Relaxed structures from a DFT study of Cl on N's site at the coherent twin boundary through the cations on (111) in ZrN (Fm-3m)

They can include metastable forms and reference structures, such as a clean host or a free molecule. Learned potentials proposed many of the starting structures, and made any amorphous part.

A guest at one site (ClN125Zr126), relaxed in r2SCAN:
252
Lattice="9.7285 0 0 -4.8643 8.4252 0 0 0 37.2119" pbc="T T T"
Zr 1.62 0.935 1.245
Zr 4.864 0.938 1.243
Zr 8.108 0.935 1.245
Zr 0 3.744 1.231
Zr 3.244 3.744 1.243
Zr 6.484 3.744 1.243
Zr -1.622 6.553 1.231
Zr 1.622 6.553 1.231
Zr 4.864 6.554 1.245
N -1.62 4.682 2.549
N 1.62 4.682 2.549
N 0 7.487 2.549
N 0 1.874 2.555
N 3.251 1.877 2.551
N 6.478 1.877 2.551
N 4.864 4.671 2.551
N -3.241 7.488 2.555
N 3.241 7.488 2.555
Zr 0 0 3.902
Zr 3.24 0.012 3.874
Zr 6.488 0.012 3.874
Zr 1.631 2.8 3.874
Zr 4.864 2.808 3.899
Zr 8.098 2.8 3.874
Zr 0 5.617 3.91
Zr 3.255 5.613 3.874
Zr 6.474 5.613 3.874
N 1.627 0.939 5.235
N 4.864 0.938 5.241
N 8.102 0.939 5.235
N 3.245 3.744 5.241
N 6.484 3.744 5.241
N 0 3.8 5.179
N -1.574 6.525 5.179
N 1.574 6.525 5.179
N 4.864 6.546 5.235
Zr 0 2.06 6.405
Zr -3.08 7.395 6.405
Zr 3.08 7.395 6.405
Zr 3.231 1.866 6.558
Zr 6.497 1.866 6.558
Zr -1.628 4.677 6.556
Zr 1.628 4.677 6.556
Zr 4.864 4.694 6.558
Zr 0 7.496 6.556
N 4.864 2.808 7.843
N 0 5.617 7.85
Cl 0 0 7.865
N 3.235 0.003 7.863
N 6.493 0.003 7.863
N 1.62 2.8 7.863
N 8.108 2.8 7.863
N 3.249 5.622 7.863
N 6.479 5.622 7.863
Zr 4.864 0.944 9.264
Zr 0 3.741 9.258
Zr 3.25 3.741 9.264
Zr 6.479 3.741 9.264
Zr -1.624 6.555 9.258
Zr 1.624 6.555 9.258
Zr 1.735 1.002 9.367
Zr 7.993 1.002 9.367
Zr 4.864 6.421 9.367
N 0 0 10.693
N -1.628 2.825 10.69
N 1.628 2.825 10.69
N 4.864 2.808 10.69
N -3.231 5.603 10.69
N 0 5.617 10.663
N 3.231 5.603 10.69
N -1.604 8.422 10.69
N 1.604 8.422 10.69
Zr -1.621 4.681 11.949
Zr 1.621 4.681 11.949
Zr 0 7.489 11.949
Zr 0 1.868 11.957
Zr 3.254 1.879 11.972
Zr 6.474 1.879 11.972
Zr 4.864 4.667 11.972
Zr -3.247 7.491 11.957
Zr 3.247 7.491 11.957
N 1.622 0.936 13.269
N 4.864 0.932 13.275
N 8.107 0.936 13.269
N 0 3.743 13.265
N 3.239 3.747 13.275
N 6.489 3.747 13.275
N -1.623 6.554 13.265
N 1.623 6.554 13.265
N 4.864 6.553 13.269
Zr 0 0 14.619
Zr -1.621 2.811 14.62
Zr 1.621 2.811 14.62
Zr 4.864 2.808 14.621
Zr -3.24 5.616 14.62
Zr 0 5.617 14.616
Zr 3.24 5.616 14.62
Zr -1.62 8.423 14.62
Zr 1.62 8.423 14.62
N 0 1.872 15.934
N 3.242 1.872 15.934
N 6.486 1.872 15.934
N -1.62 4.681 15.934
N 1.62 4.681 15.934
N 4.864 4.681 15.934
N -3.243 7.489 15.934
N 0 7.488 15.934
N 3.243 7.489 15.934
Zr 1.621 0.936 17.243
Zr 4.864 0.936 17.242
Zr 8.108 0.936 17.243
Zr 0 3.744 17.24
Zr 3.243 3.744 17.242
Zr 6.486 3.744 17.242
Zr -1.621 6.553 17.24
Zr 1.621 6.553 17.24
Zr 4.864 6.554 17.243
N 0 0 18.569
N 3.243 0 18.568
N 6.486 0 18.568
N -1.621 2.809 18.568
N 1.621 2.809 18.568
N 4.864 2.808 18.57
N -3.242 5.617 18.568
N 0 5.617 18.567
N 3.242 5.617 18.568
Zr 0 1.873 19.896
Zr 3.243 1.872 19.896
Zr 6.486 1.872 19.896
Zr -1.621 4.681 19.896
Zr 1.621 4.681 19.896
Zr 4.864 4.681 19.896
Zr -3.242 7.489 19.896
Zr 0 7.489 19.896
Zr 3.242 7.489 19.896
N 1.621 0.936 21.204
N 4.864 0.936 21.203
N 8.107 0.936 21.204
N 0 3.745 21.204
N 3.243 3.744 21.203
N 6.485 3.744 21.203
N -1.621 6.553 21.204
N 1.621 6.553 21.204
N 4.864 6.553 21.204
Zr 0 0 22.519
Zr 3.243 0 22.518
Zr 6.485 0 22.518
Zr -1.622 2.809 22.518
Zr 1.622 2.809 22.518
Zr 4.864 2.808 22.519
Zr -3.243 5.616 22.518
Zr 0 5.617 22.518
Zr 3.243 5.616 22.518
N 0 1.872 23.868
N 3.242 1.872 23.869
N 6.487 1.872 23.869
N -1.621 4.681 23.869
N 1.621 4.681 23.869
N 4.864 4.682 23.869
N -3.243 7.489 23.868
N 0 7.489 23.869
N 3.243 7.489 23.868
Zr 1.622 0.936 25.177
Zr 4.864 0.937 25.177
Zr 8.107 0.936 25.177
Zr 0 3.744 25.177
Zr 3.243 3.744 25.177
Zr 6.485 3.744 25.177
Zr -1.622 6.553 25.177
Zr 1.622 6.553 25.177
Zr 4.864 6.553 25.177
N 0 0 26.448
N 3.243 0 26.449
N 6.486 0 26.449
N -1.622 2.808 26.449
N 1.622 2.808 26.449
N -3.243 5.617 26.449
N 0 5.617 26.448
N 3.243 5.617 26.449
N 4.864 2.808 26.45
Zr 0 1.873 27.846
Zr 3.243 1.872 27.847
Zr 6.486 1.872 27.847
Zr -1.621 4.681 27.847
Zr 1.621 4.681 27.847
Zr 4.864 4.681 27.847
Zr -3.242 7.489 27.846
Zr 0 7.489 27.847
Zr 3.242 7.489 27.846
N 0 0 29.244
N 3.243 0 29.245
N 6.486 0 29.245
N -1.622 2.808 29.245
N 1.622 2.808 29.245
N 4.864 2.808 29.248
N -3.243 5.617 29.245
N 0 5.617 29.247
N 3.243 5.617 29.245
Zr 1.621 0.936 30.528
Zr 4.864 0.936 30.528
Zr 8.107 0.936 30.528
Zr 0 3.742 30.525
Zr 3.243 3.744 30.528
Zr 6.486 3.744 30.528
Zr -1.623 6.554 30.525
Zr 1.623 6.554 30.525
Zr 4.864 6.553 30.528
N 0 1.873 31.831
N 3.243 1.872 31.829
N 6.485 1.872 31.829
N -1.62 4.681 31.829
N 1.62 4.681 31.829
N 4.864 4.68 31.829
N -3.242 7.488 31.831
N 0 7.487 31.829
N 3.242 7.488 31.831
Zr 0 0 33.172
Zr 3.244 0.003 33.176
Zr 6.485 0.003 33.176
Zr 1.624 2.808 33.176
Zr 4.864 2.808 33.171
Zr 8.104 2.808 33.176
Zr 0 5.617 33.178
Zr 3.245 5.615 33.176
Zr 6.484 5.615 33.176
N 1.618 0.934 34.496
N 4.864 0.936 34.497
N 8.11 0.934 34.496
N 0 3.744 34.493
N 3.242 3.745 34.497
N 6.486 3.745 34.497
N -1.622 6.553 34.493
N 1.622 6.553 34.493
N 4.864 6.557 34.496
Zr 0 1.876 35.806
Zr 3.242 1.872 35.805
Zr 6.487 1.872 35.805
Zr -1.619 4.682 35.811
Zr 1.619 4.682 35.811
Zr 4.864 4.682 35.805
Zr -3.24 7.487 35.806
Zr 0 7.486 35.811
Zr 3.24 7.487 35.806
N 0 0 37.129
N 3.243 0.005 37.132
N 6.485 0.005 37.132
N 1.626 2.806 37.132
N 4.864 2.808 37.13
N 8.103 2.806 37.132
N 0 5.617 37.129
N 3.247 5.614 37.132
N 6.482 5.614 37.132

A guest at one site (ClN125Zr126), relaxed in r2SCAN:
252
Lattice="9.7285 0 0 -4.8643 8.4252 0 0 0 37.2119" pbc="T T T"
Zr 4.862 0.958 1.224
Zr 8.11 0.958 1.224
Zr -0.018 3.731 1.224
Zr 3.261 3.731 1.224
Zr -1.642 6.544 1.224
Zr 4.885 6.544 1.224
Zr 1.621 6.553 1.247
Zr 1.621 0.936 1.271
Zr 6.486 3.745 1.27
N 1.621 4.739 2.504
N 0.05 7.46 2.504
N 3.193 7.46 2.504
N 0.007 1.868 2.589
N 3.236 1.868 2.589
N 6.486 1.869 2.559
N -1.619 4.682 2.559
N 4.861 4.682 2.559
N -3.243 7.497 2.589
Zr 1.621 3.023 3.771
Zr -1.436 8.318 3.771
Zr 4.679 8.318 3.771
Zr 6.486 0.015 3.909
Zr -1.615 2.805 3.895
Zr 4.858 2.805 3.895
Zr -3.243 5.624 3.895
Zr -0.013 5.609 3.909
Zr 3.256 5.609 3.909
Cl 1.621 0.936 5.235
N 4.834 0.944 5.267
N 8.137 0.944 5.267
N 0.008 3.715 5.267
N 3.235 3.715 5.267
N 6.486 3.745 5.256
N -1.643 6.575 5.267
N 1.621 6.553 5.255
N 4.886 6.575 5.267
Zr 6.486 1.857 6.548
Zr -1.608 4.688 6.548
Zr 4.851 4.688 6.548
Zr 1.621 4.676 6.568
Zr -0.004 7.491 6.568
Zr 3.247 7.491 6.568
Zr -0.167 1.969 6.734
Zr 3.41 1.969 6.734
Zr -3.243 7.296 6.734
N 1.621 2.812 7.853
N 4.916 2.839 7.915
N 8.055 2.839 7.915
N 0.002 5.618 7.866
N 3.241 5.618 7.866
N 6.486 5.557 7.915
N -1.619 8.424 7.853
N 1.621 8.423 7.866
N 4.861 8.424 7.853
Zr 1.621 0.936 9.256
Zr 4.873 0.924 9.289
Zr 8.098 0.924 9.289
Zr 6.486 3.745 9.274
Zr 0.006 3.758 9.289
Zr 3.237 3.758 9.289
Zr -1.607 6.551 9.289
Zr 1.621 6.553 9.26
Zr 4.85 6.551 9.289
N 0.004 0.002 10.672
N 3.239 0.002 10.672
N -1.618 2.807 10.687
N 1.621 2.804 10.672
N 4.861 2.807 10.687
N -3.243 5.62 10.687
N 0.005 5.62 10.673
N 3.238 5.62 10.673
N 1.621 8.42 10.673
Zr 0 1.872 11.96
Zr 3.243 1.872 11.96
Zr 6.486 1.876 11.966
Zr -1.625 4.679 11.966
Zr 1.621 4.685 11.962
Zr 4.868 4.679 11.966
Zr -3.243 7.489 11.96
Zr 0.004 7.487 11.962
Zr 3.239 7.487 11.962
N 1.621 0.936 13.261
N 4.861 0.935 13.263
N 8.11 0.935 13.263
N 0.002 3.742 13.263
N 3.241 3.742 13.263
N 6.486 3.745 13.27
N -1.622 6.556 13.263
N 1.621 6.553 13.268
N 4.865 6.556 13.263
Zr 0 0 14.612
Zr 3.243 0 14.612
Zr 6.486 0.001 14.608
Zr -1.622 2.809 14.608
Zr 1.621 2.808 14.612
Zr 4.865 2.809 14.608
Zr -3.243 5.616 14.608
Zr -0.001 5.616 14.608
Zr 3.244 5.616 14.608
N -0.001 1.873 15.929
N 3.244 1.873 15.929
N 6.486 1.872 15.93
N -1.621 4.681 15.93
N 1.621 4.681 15.928
N 4.864 4.681 15.93
N -3.243 7.487 15.929
N 0.001 7.489 15.928
N 3.242 7.489 15.928
Zr 1.621 0.936 17.239
Zr 4.863 0.936 17.239
Zr 8.108 0.936 17.239
Zr 0.001 3.744 17.239
Zr 3.242 3.744 17.239
Zr 6.486 3.745 17.239
Zr -1.622 6.554 17.239
Zr 1.621 6.553 17.238
Zr 4.865 6.554 17.239
N 0 0 18.564
N 3.243 0 18.564
N 6.486 0 18.563
N -1.622 2.809 18.563
N 1.621 2.808 18.564
N 4.865 2.809 18.563
N -3.243 5.616 18.563
N 0 5.617 18.563
N 3.243 5.617 18.563
Zr -0.001 1.873 19.887
Zr 3.244 1.873 19.887
Zr 6.486 1.872 19.888
Zr -1.621 4.681 19.888
Zr 1.621 4.68 19.888
Zr 4.864 4.681 19.888
Zr -3.243 7.488 19.887
Zr 0 7.489 19.888
Zr 3.243 7.489 19.888
N 1.621 0.936 21.196
N 4.864 0.936 21.197
N 8.107 0.936 21.197
N 0 3.745 21.197
N 3.242 3.745 21.197
N 6.486 3.745 21.197
N -1.621 6.553 21.197
N 1.621 6.553 21.198
N 4.864 6.553 21.197
Zr 0 0 22.517
Zr 3.243 0 22.517
Zr 6.486 0.001 22.516
Zr -1.621 2.808 22.515
Zr 1.621 2.808 22.517
Zr 4.864 2.808 22.515
Zr -3.243 5.617 22.515
Zr -0.001 5.616 22.516
Zr 3.243 5.616 22.516
N 0 1.872 23.863
N 3.243 1.872 23.863
N 6.486 1.873 23.863
N -1.622 4.68 23.863
N 1.621 4.682 23.863
N 4.865 4.68 23.863
N -3.243 7.489 23.863
N 0.001 7.489 23.863
N 3.242 7.489 23.863
Zr 1.621 0.936 25.166
Zr 4.864 0.936 25.167
Zr 8.107 0.936 25.167
Zr 0 3.745 25.167
Zr 3.243 3.745 25.167
Zr 6.486 3.745 25.168
Zr -1.621 6.553 25.167
Zr 1.621 6.553 25.168
Zr 4.864 6.553 25.167
N 0.001 0.001 26.446
N 3.241 0.001 26.446
N 6.486 0 26.445
N -1.621 2.808 26.445
N 1.621 2.807 26.446
N 4.864 2.808 26.445
N -3.243 5.617 26.445
N 0 5.617 26.445
N 3.242 5.617 26.445
Zr -0.001 1.873 27.844
Zr 3.244 1.873 27.844
Zr 6.486 1.872 27.843
Zr -1.621 4.681 27.843
Zr 1.621 4.68 27.843
Zr 4.864 4.681 27.843
Zr -3.243 7.488 27.844
Zr 0 7.489 27.843
Zr 3.243 7.489 27.843
N 3.244 -0.001 29.245
N 6.486 0 29.241
N 9.727 -0.001 29.245
N -1.622 2.809 29.241
N 1.621 2.81 29.245
N 4.865 2.809 29.241
N -3.243 5.616 29.241
N 0 5.617 29.241
N 3.242 5.617 29.241
Zr 1.621 0.936 30.503
Zr 4.868 0.939 30.518
Zr 8.104 0.939 30.518
Zr -0.004 3.746 30.518
Zr 3.247 3.746 30.518
Zr 6.486 3.745 30.521
Zr -1.622 6.548 30.518
Zr 4.865 6.548 30.518
Zr 1.621 6.553 30.513
N 0.009 1.867 31.824
N 3.234 1.867 31.824
N 6.486 1.867 31.821
N -1.617 4.683 31.821
N 1.621 4.68 31.821
N 4.86 4.683 31.821
N -3.243 7.499 31.824
N -0.001 7.49 31.821
N 3.244 7.49 31.821
Zr 6.486 0 33.174
Zr 1.621 2.814 33.178
Zr 4.871 2.812 33.166
Zr 8.1 2.812 33.166
Zr 0 5.617 33.174
Zr 3.243 5.617 33.174
Zr 6.486 5.609 33.166
Zr -1.616 8.422 33.178
Zr 4.859 8.422 33.178
N 1.621 0.936 34.475
N 4.863 0.942 34.489
N 8.109 0.942 34.489
N -0.004 3.74 34.489
N 3.247 3.74 34.489
N 6.486 3.745 34.497
N -1.628 6.551 34.489
N 1.621 6.553 34.484
N 4.87 6.551 34.489
Zr 0.009 1.867 35.803
Zr 3.234 1.867 35.803
Zr 6.486 1.868 35.798
Zr -1.618 4.683 35.798
Zr 1.621 4.681 35.787
Zr 4.861 4.683 35.798
Zr -3.243 7.499 35.803
Zr 0 7.489 35.787
Zr 3.242 7.489 35.787
N 1.621 2.814 37.128
N 4.878 2.816 37.114
N 8.093 2.816 37.114
N 0.002 5.618 37.121
N 3.241 5.618 37.121
N 6.486 5.601 37.114
N -1.617 8.422 37.128
N 1.621 8.423 37.121
N 4.859 8.422 37.128

A guest at one site (ClN125Zr126), relaxed in r2SCAN:
252
Lattice="9.7285 0 0 -4.8643 8.4252 0 0 0 37.2119" pbc="T T T"
Zr 1.457 0.841 1.117
Zr 5.028 0.841 1.117
Zr 3.243 3.934 1.117
Zr 8.107 0.943 1.265
Zr 0.012 3.737 1.263
Zr 6.473 3.737 1.263
Zr 1.616 6.55 1.265
Zr 4.87 6.55 1.265
Zr -1.621 6.567 1.263
N 0.011 1.872 2.581
Cl 3.243 1.872 2.594
N 6.474 1.872 2.581
N -1.621 4.681 2.584
N 1.627 4.671 2.581
N 4.858 4.671 2.581
N -3.237 7.499 2.581
N -0.005 7.499 2.581
N 3.243 7.489 2.593
Zr 0.017 0.01 3.915
Zr 6.469 0.01 3.915
Zr 8.107 2.798 3.919
Zr 0.009 5.622 3.919
Zr 3.243 5.598 3.915
Zr 6.477 5.622 3.919
Zr 1.45 2.907 4.055
Zr 5.036 2.907 4.055
Zr -1.621 8.227 4.055
N 1.619 0.935 5.277
N 4.867 0.935 5.277
N 8.107 0.931 5.281
N 3.243 3.747 5.277
N -0.045 3.771 5.33
N 6.531 3.771 5.33
N -1.621 6.5 5.33
N 1.626 6.555 5.281
N 4.86 6.555 5.281
Zr 0 1.861 6.607
Zr 3.243 1.872 6.565
Zr 6.485 1.861 6.607
Zr -1.621 4.681 6.587
Zr 1.632 4.686 6.607
Zr 4.854 4.686 6.607
Zr -3.253 7.495 6.607
Zr 0.01 7.495 6.607
Zr 3.243 7.489 6.575
N 3.243 0 7.879
N 1.621 2.808 7.879
N 4.864 2.808 7.879
N 8.107 2.802 7.889
N 0.005 5.62 7.889
N 3.243 5.627 7.886
N 6.481 5.62 7.889
N 1.63 8.42 7.886
N 4.856 8.42 7.886
Zr 1.625 0.938 9.28
Zr 4.861 0.938 9.28
Zr 8.107 0.936 9.281
Zr -0.001 3.745 9.287
Zr 3.243 3.741 9.28
Zr 6.487 3.745 9.287
Zr -1.621 6.552 9.287
Zr 1.622 6.553 9.281
Zr 4.864 6.553 9.281
N 1.621 2.809 10.678
N 4.865 2.809 10.678
N 8.107 2.806 10.681
N 0.002 5.618 10.681
N 3.243 5.619 10.682
N 6.483 5.618 10.681
N -1.621 8.424 10.678
N 1.623 8.424 10.682
N 4.863 8.424 10.682
Zr 0.001 1.872 11.948
Zr 6.485 1.872 11.948
Zr -1.621 4.681 11.949
Zr 1.622 4.68 11.948
Zr 4.864 4.68 11.948
Zr -3.243 7.49 11.948
Zr 0 7.49 11.948
Zr 3.243 1.872 11.951
Zr 3.243 7.489 11.953
N 1.621 0.936 13.259
N 4.865 0.936 13.259
N 8.107 0.938 13.259
N 0.001 3.744 13.258
N 3.243 3.745 13.259
N 6.485 3.744 13.258
N -1.621 6.554 13.258
N 1.62 6.552 13.259
N 4.866 6.552 13.259
Zr 0 0 14.609
Zr 3.243 0 14.61
Zr 6.486 0 14.609
Zr -1.621 2.809 14.609
Zr 1.621 2.808 14.61
Zr 4.864 2.808 14.61
Zr -3.242 5.616 14.609
Zr -0.001 5.616 14.609
Zr 3.243 5.617 14.609
N 0 1.871 15.924
N 3.243 1.872 15.921
N 6.486 1.871 15.924
N -1.621 4.681 15.923
N 1.622 4.681 15.924
N 4.864 4.681 15.924
N -3.244 7.489 15.924
N 0.001 7.489 15.924
N 3.243 7.489 15.923
Zr 1.624 0.938 17.229
Zr 4.862 0.938 17.229
Zr 8.107 0.936 17.23
Zr 0 3.745 17.229
Zr 3.243 3.742 17.229
Zr 6.486 3.745 17.229
Zr -1.621 6.552 17.229
Zr 1.621 6.553 17.23
Zr 4.864 6.553 17.23
N 0 0 18.556
N 6.486 0 18.556
N -1.621 2.809 18.557
N 1.62 2.809 18.557
N 4.865 2.809 18.557
N -3.242 5.617 18.557
N 0 5.617 18.557
N 3.243 5.617 18.556
N -1.621 8.424 18.557
Zr 0 1.872 19.884
Zr 3.243 1.872 19.885
Zr 6.486 1.872 19.884
Zr -1.621 4.681 19.885
Zr 1.622 4.681 19.884
Zr 4.864 4.681 19.884
Zr -3.243 7.489 19.884
Zr 0 7.489 19.884
Zr 3.243 7.489 19.886
N 1.622 0.937 21.191
N 4.863 0.937 21.191
N 8.107 0.936 21.191
N 0 3.744 21.19
N 3.243 3.744 21.191
N 6.486 3.744 21.19
N -1.621 6.553 21.19
N 1.621 6.553 21.191
N 4.864 6.553 21.191
Zr 0 0 22.504
Zr 6.485 0 22.504
Zr -1.621 2.809 22.505
Zr 1.62 2.809 22.505
Zr 4.866 2.809 22.505
Zr -3.243 5.617 22.505
Zr 0 5.617 22.505
Zr 3.243 5.616 22.504
Zr -1.621 8.424 22.505
N 0 1.871 23.856
N 3.243 1.872 23.855
N 6.485 1.871 23.856
N -1.621 4.681 23.856
N 1.622 4.681 23.856
N 4.863 4.681 23.856
N -3.243 7.49 23.856
N 0.001 7.49 23.856
N 3.243 7.489 23.856
Zr 1.621 0.936 25.165
Zr 4.865 0.936 25.165
Zr 8.107 0.937 25.163
Zr 0 3.745 25.163
Zr 3.243 3.745 25.165
Zr 6.486 3.745 25.163
Zr -1.621 6.553 25.163
Zr 1.621 6.552 25.163
Zr 4.865 6.552 25.163
N 0 0 26.435
N 3.243 -0.001 26.434
N 6.486 0 26.435
N -1.621 2.808 26.435
N 1.621 2.809 26.434
N 4.865 2.809 26.434
N -3.243 5.617 26.435
N 0 5.617 26.435
N 3.243 5.617 26.435
Zr 0 1.872 27.832
Zr 3.243 1.872 27.832
Zr 6.486 1.872 27.832
Zr -1.621 4.681 27.83
Zr 1.622 4.681 27.832
Zr 4.864 4.681 27.832
Zr -3.243 7.489 27.832
Zr 0 7.489 27.832
Zr 3.243 7.489 27.832
N 0.001 0.001 29.232
N 3.243 0.001 29.231
N 6.485 0.001 29.232
N -1.621 2.809 29.231
N 1.622 2.808 29.231
N 4.863 2.808 29.231
N -3.242 5.617 29.231
N 0 5.617 29.231
N 3.243 5.616 29.232
Zr 1.621 0.936 30.514
Zr 4.865 0.936 30.514
Zr 8.107 0.932 30.515
Zr 0.001 3.744 30.509
Zr 3.243 3.745 30.514
Zr 6.484 3.744 30.509
Zr -1.621 6.555 30.509
Zr 1.625 6.555 30.515
Zr 4.861 6.555 30.515
N -0.001 1.877 31.816
N 3.243 1.872 31.812
N 6.487 1.877 31.816
N -1.621 4.681 31.814
N 1.617 4.679 31.816
N 4.869 4.679 31.816
N -3.239 7.486 31.816
N -0.004 7.486 31.816
N 3.243 7.489 31.81
Zr 3.243 0.004 33.165
Zr -1.621 2.807 33.164
Zr 1.625 2.806 33.165
Zr 4.861 2.806 33.165
Zr -3.244 5.617 33.164
Zr 0.001 5.617 33.164
Zr 3.243 5.62 33.151
Zr 1.625 8.423 33.151
Zr 4.861 8.423 33.151
N 1.622 0.937 34.483
N 4.863 0.937 34.483
N 8.107 0.937 34.475
N 3.243 3.743 34.483
N -0.011 3.751 34.475
N 6.496 3.751 34.475
N -1.621 6.54 34.475
N 1.621 6.553 34.475
N 4.865 6.553 34.475
Zr 0.001 1.886 35.786
Zr 3.243 1.872 35.823
Zr 6.485 1.886 35.786
Zr -1.621 4.681 35.811
Zr 1.61 4.673 35.786
Zr 4.876 4.673 35.786
Zr -3.23 7.483 35.786
Zr -0.013 7.483 35.786
Zr 3.243 7.489 35.808
N -1.621 2.813 37.136
N 1.62 2.809 37.136
N 4.865 2.809 37.136
N -3.239 5.614 37.136
N -0.004 5.614 37.136
N 3.243 5.671 37.083
N -1.621 8.424 37.136
N 1.668 8.398 37.083
N 4.817 8.398 37.083
